Computed values

Formula; Symmetry; Method; Result
InAu5La6; No. 71; r2SCAN; "La 5d contribution to N(E_F) in states per eV per La atom 0.94; La 4f contribution to N(E_F) in states per eV per La atom 0.12; Au 5d contribution to N(E_F) in states per eV per Au atom 0.082; In 5s contribution to N(E_F) in states per eV per In atom 0.048; In 5p contribution to N(E_F) in states per eV per In atom 0.41"
MnBiO4; No. 88; r²SCAN+U; "hole effective mass m_h* in the (001) plane 2.3 mₑ; hole eff. mass (c direction) 1.5 mₑ"